Computed values

Task: estimate the PBEsol result for MnInSi [Pnma] (remark: without LO-TO splitting).
Answer: highest phonon wavenumber at q = 0 (without LO–TO splitting) 391 1/cm

Task: estimate the SevenNet-l3i5 (machine-learned potential) result for Au6In2Ge [C2/m] (remark: without LO-TO splitting).
Answer: highest phonon wavenumber at q = 0 (without LO–TO splitting) 149 1/cm

Q: What does r2SCAN give for Au6In5 [C2/m] (-3% uniaxial strain along [100])?
A: The cell volume per atom is 21 Å³/atom.

Task: estimate the PET-OMAD-S+D3(BJ) (machine-learned potential) result for huanzalaite (MgWO4) ([100] axis strained by +1.5%, remaining dimensions unchanged).
Answer: strain energy per atom 1.637 meV/atom and stress along the uniaxial loading direction (positive for tension) 3.209 GPa

Q: What does PBEsol give for Cs2AgBiBr6 [Fm-3m] (-1.2% biaxial strain parallel to (001))?
A: The theoretical density is 5.114 g cm⁻³, the average nearest-neighbor distance is 2.976 Å, the shortest Ag–neighbor distance in the first coordination shell is 2.704 Å, the largest Ag–ligand distance in the first coordination shell is 2.800 Å and the lattice strain perpendicular to the (001) planes is 0.930 %.

Q: What does LDA give for Na2OsCl6 [R-3]?
A: The maximum local spin moment is 1.087 μB.

Task: estimate the HSE06 result for NaZnCdInS4 [P1] (P1 atomic arrangement with 60% mixed pairs) (remark: doubtful: this method may have relaxed the cell to another structure than the given one).
Answer: cell volume per atom 25 Å³/atom

Task: estimate the MACE-MPA-0 (machine-learned potential) result for Cu3BiTe4 [P-43m].
Answer: bulk modulus B 42 GPa